DFT results

Q: What does B3LYP-D4/C-PCM give for the OH⁻ cleavage TS of the Sc-O bond of the Sc₂O₃ cluster model Sc(OH)₂(H₂O)-OSc(OH)₂(H₂O) in aqueous solution (3 further explicit waters, etchant at 1 mol/L, hydrolysis; at this point: Sc-O breaks)?
A: The Sc(central)–O(leaving) bond length is 3.141 Å and the magnitude of the imaginary frequency ν‡ is 56 cm^-1.